DFT results

crystal	system	functional	remark	Zn 2p3/2 XPS peak position on a binding-energy scale zeroed at the adsorbate-free surface's vacuum level and calibrated with one measured line [eV]
hydroxylated w-ZnO(0001) with a bridging OH coverage of 5.6 nm⁻²	surface Zn atom (bonded to 4 O; 1.3 Å below the adsorbate-free surface's top heavy atom; one of 2 alike) beside reacted HBr (split into Br (on Zn) and H (on O)), 0.92 nm⁻² coverage	r²SCAN ΔSCF on r²SCAN+rVV10 geometries	its lab check passed, but had no case like this; the slab has an unscreened polarization field; the slab's own field lowers the top's lines by roughly 0.2 eV against the substrate's; its calibration, in a metal, may not carry over; other products may be lower	1024.56